According to EAM (force field), Ta2Pd (P4/nmm) has a volume per atom of 17.4 Å^3/atom.
According to vdW-DF-cx+U, Sc₂MgO₄ (R3m) has an electron band mass of 0.82 m₀.
At the PBEsol level, ordered CsYMg₀.₅Cd₀.₅Se₃ (Amm2) (remark: without LO-TO splitting) shows a highest-frequency Γ mode without LO–TO splitting of 331 1/cm.
According to AM05, TaWGeSi3 (P4mm) (+1.6% biaxial strain in the (100) plane) has a density of electronic states g(E) within roughly 0.2 eV on either side of the Fermi level of 0.245 states/eV per atom.